LAK on r2SCAN geometries predicts that a Ga atom (bonded to 4 O; 3.61 Å from the defect) at interstitial H (charge -1; as H on metal; nearest metals Ga at 1.5 Å, Ga at 3.6 Å, Ga at 3.6 Å and Zn at 3.9 Å) in amorphous InGaZnO4 of low density (4.75 g/cm³) (remark: such values missed their lab check; a learned potential made the glass; usually not the lowest form at this charge) has a ⁷¹Ga quadrupole coupling C_Q (eQV_zz/h) of 9.7 MHz.
ωB97M-V//ωB97X-D3(BJ) predicts that gaseous Mo(N(SiH3)2)(N(CH3)2)3 has a spin-splitting energy E(S = 1) − E(S = 0) of 36.1 kJ/mol.
ωB97M-V//ωB97X-D3(BJ) predicts that the gas-phase dissociative ionization e⁻ + InMe(OSiH3) → In(OSiH3) + CH3⁺ + 2 e⁻ (remark: not checked against measurements) has a thermochemical threshold Eth(0 K) of 10.29 eV.
r2SCAN+rVV10 predicts that zinc blende GaN with Mg on 25% of the cation sites and Si on 25% of the cation sites (stress-free, one quasi-random Ga24Mg12Si12N48 cell) has a volume per cation site of 22.00 Å³.
RPBE//rev-vdW-DF2 gives the reaction CO* → C* + O* on Ir(111) precovered with 3.9 CH per nm² (1.03 nm² cell) (remark: not checked against measurements) a ΔE of reaction with adsorbates at infinite separation of 2.04 eV.
HSE06 (partly with r2SCAN force constants) + T-matrix and Boltzmann transport predicts that Se on N's site in wurtzite AlN (P63mc) (charge -1, no free-carrier scattering, averaged over directions) (remark: the same calculation in r2SCAN missed its lab check on dopants that give free carriers; the defect's scattering is probably a little low) has a lattice contribution to the thermal conductivity at 300 K with 1 × 10¹⁷ defects per cm³ of 338 W/(m K), a lattice thermal conductivity at 300 K for a defect concentration of 1 × 10¹⁸ cm⁻³ of 325 W/(m K), a lattice thermal conductivity at 300 K for a defect concentration of 1 × 10¹⁹ cm⁻³ of 251 W/(m K), a phonon thermal conductivity at 300 K and a defect density of 1 × 10²⁰ cm⁻³ of 114 W/(m K) and a lattice thermal conductivity at 300 K for a defect concentration of 1 × 10²¹ cm⁻³ of 37.3 W/(m K).
rev-vdW-DF2 gives outward diffusion of H at the Al/Sc-terminated Al3Sc(111) surface (1.1 H atoms/nm², from its most stable site 2.15 to 4.3 Å deep to that up to 2.15 Å deep) (remark: not checked against measurements) an overall energy barrier without zero-point correction of 0.11 eV, a ΔE_ZPE (transition state minus initial state) of -0.02 eV and a pre-exp. factor (300 °C) of 9.3e+12 s⁻¹.
PBEsol + Boltzmann transport with a constant mean free path gives LiPt7 (Fm-3m) (r2SCAN structure) (remark: the same calculation in r2SCAN missed its lab check; the mean Hall coefficient's sign depends on the scattering that is assumed) a low-field Hall coefficient R0 at T = 295 K of 0.236 ×10⁻¹⁰ m³/C.
LAK on r2SCAN geometries predicts that an O atom (bonded to 1 In, 2 Ga and 1 Zn; 3.65 Å from the defect) at interstitial H (charge -1; as a hydroxyl; nearest metals Ga at 2.4 Å, Ga at 2.7 Å, In at 2.7 Å, Ga at 2.8 Å and Ga at 3.1 Å) in a-InGaZnO (In:Ga:Zn = 2:1:1) (remark: such values missed their lab check; a learned potential made the glass; the structure isn't a minimum in HSE06; it may ionize in a larger cell; metals trap two of the electrons, and in HSE06 such forms are almost never as stable as charge +1) has an oxygen-17 quadrupolar coupling C_Q of -1.89 MHz.
transition-state theory on HSE06-D3(BJ)//r2SCAN+rVV10 predicts that the reaction BuSH → SBu* + H* (by S-H scission, opening one of the surface's Si-Si bonds; BuSH = butanethiol) on Si(110), with one H on each top Si atom (1.25 nm² cell, gas at 10 Pa) (remark: r2SCAN+rVV10 missed its lab check on sticking probabilities; the product can fall back, so it assumes a further step that takes 1 s) has a common logarithm of the net per-site reaction rate in s⁻¹ at 150 °C, competition from other reactions ignored of -15.1, a common logarithm of the net per-site reaction rate in s⁻¹ at 250 °C, competition from other reactions ignored of -12.4, a common logarithm of the net per-site reaction rate in s⁻¹ at 350 °C, competition from other reactions ignored of -11.5 and a common logarithm of the net per-site reaction rate in s⁻¹ at 450 °C, competition from other reactions ignored of -11.7.
HSE06+rVV10 on r2SCAN+rVV10 geometries predicts that one Cu atom on a substrate-free 1T-PtSe2 single layer with an isolated Se vacancy in the upper atomic plane of Se (remark: not checked against measurements; the highest hop lies on one face, not in the crossing) has an Ea for penetration of the sheet from above, from the landing site of 1.61 eV and an Ea for penetration of the sheet from below, from the landing site of 0.95 eV.
HISS predicts that a nitrogen–gallium divacancy (v_N–v_Ga) in GaN (net spin 1 μB at charge +1 and 0 μB at charge 0) (remark: such values missed their lab check) has a vertical PL energy, conduction band electron captured by the defect at q = +1 of 1.64 eV, an E_abs for electron photoemission to the conduction band from q = 0 (vertical) of 3.10 eV, an Eem^vert (h⁺ capture, initial q = 0) of 0.96 eV and a vertical optical transition energy for hole ionization at q = +1 of 2.42 eV.
LDA on r2SCAN geometries predicts that the twin lamella with a thickness of 3d (d = interplanar spacing) on (111) in cubic CdS (F-43m) (both faces together) has a fault-induced potential step ΔV (electron potential energy), crossing towards the cation face of 0.059 eV.
HSE06 on r2SCAN geometries gives Sn-substituted InGaZnO4 (R3m, 25% of the Zn sublattice, 3.1×10²¹ cm⁻³) (crystal with Ga and Zn in separate layers, periodic array of neutral dopants, at the undoped r2SCAN lattice, no spin-orbit coupling) (remark: not checked against measurements) a theoretical host bandgap before doping of 2.996 eV and a theoretical HOMO–LUMO gap of the doped supercell over the sampled k-points of 1.081 eV.
r2SCAN+rVV10 gives wz-AlN:Sr,Sn with 8.33% Sr and 8.33% Sn as percentages of all cation sites (stress-free, one quasi-random Al40Sr4Sn4N48 cell) a clamped static relative permittivity perpendicular to the c axis of 8.90 and a static dielectric tensor component ε33 at fixed strain of 11.02.
PBEsol on r2SCAN geometries gives amorphous SiBCN with 8% H and one added Ca atom (charge +2, Fermi level at mid-gap, mean over cells' lowest sites) (remark: not checked against measurements; the glass is a bond-switching model; the guest binds to a flaw of the glass in some cells; the glass settled further in some cells) a solution energy with respect to elemental bulk Ca of -1.80 eV and a solution energy relative to a free calcium atom of -3.90 eV.
r2SCAN+rVV10//rev-vdW-DF2 predicts that an adlayer of acac on Ni(111) (1.32 nm² cell, acac: acetylacetonate) (remark: not checked against measurements) has an adlayer formation energy per adsorbate at 0.8 nm⁻², from CH4(g), H2O(g) and H2(g) of 4.29 eV and an adlayer formation energy per adsorbate at 1.5 nm⁻², from CH4(g), H2O(g) and H2(g) of 4.34 eV.
PBE0-D3(BJ)/SMD//B3LYP-D4 predicts that the aqueous cleavage of the Al-F bond of AlF2(H2O)3-F by F⁻ (3 further explicit waters, etchant at 1 mol/L, a path on which the metal first binds the new group) (remark: this method missed its lab check) has a relative Gibbs energy of the pre-reactive complex (25 °C, separated reactants as zero) of -11.8 kJ/mol, a free energy of the Al–F bond-forming transition state TS1 relative to the isolated reactants at 25 °C of 15.2 kJ/mol, a ΔG(INT) relative to isolated reactants (bond unbroken, new metal-bound group other than H₂O, T = 25 °C) of -33.9 kJ/mol, a Gibbs energy of the Al–F cleavage transition state (TS2) at 25 °C measured from the reactants at infinite separation of 14.5 kJ/mol and a ΔG of the product complex vs. separated reactants (25 °C) of -10.9 kJ/mol.
B2GP-PLYP-D3(BJ)//ωB97X-D3(BJ) gives the gas-phase dissociation SiMe3F → SiMe2F + CH3 (remark: not checked against measurements) a BDE(0 K) of 3.95 eV.
r2SCAN+rVV10 predicts that a Cl atom (bonded to 3 Ru of the surface) of adsorbed atomic Cl on bare Ru(0001) (coverage 0.99 per nm²) has a shortest Cl–Ru bond length to the surface of 2.47 Å, a maximum bond length r_max(Cl–Ru_surf) of 2.48 Å and a vertical position with respect to the top non-H surface atom prior to adsorption of 1.9 Å.
r2SCAN meta-GGA gives HfO2:(Lu,Nb) in the polar Pca2₁ phase, on 3.12% and 3.12% of cation sites respectively (stress-free, one quasi-random Hf30LuNbO64 cell) (remark: not checked against measurements) a mean optical dielectric constant of 4.75.
r2SCAN+rVV10 on rev-vdW-DF2 geometries predicts that an ordered monolayer of the carboxylic acid C7H6O2 (R-COOH → RCOO* + ½ H2, R = phenyl) on bare Cu(100) (4.51 molecules per nm², 2 per cell) (remark: this kind of calculation missed its lab check; such changes were mostly too negative) has a work function change upon coating of -1.45 eV.
r2SCAN with semicore states predicts that an O atom (bonded to 2 Ga and 2 Zn at 1.87 to 2.17 Å) in gallium zinc oxide (amorphous, 1 Ga per 2 Zn) (defect-free, quenched sample 2) (remark: such values missed their lab check; a learned potential made the glass) has an oxygen-17 quadrupolar coupling C_Q of -2.61 MHz.
optB88-vdW//r2SCAN+rVV10 gives the reaction O-H* + Ru(dmbd)(CO)3 → O-Ru(CO)3(dmbd·H)* (Ru(dmbd)(CO)3 = tricarbonyl(2,3-dimethylbutadiene)ruthenium) on amorphous Al2O3 with 7.2 OH per nm² (1.11 nm² cell) (remark: r2SCAN+rVV10 missed its lab check on barriers; a lower path may exist; one patch of a glass that a learned potential made; the slab has a lower form) a reaction barrier from the adsorbed state of 1.24 eV and a ΔE‡ relative to the separated reactants of 0.11 eV.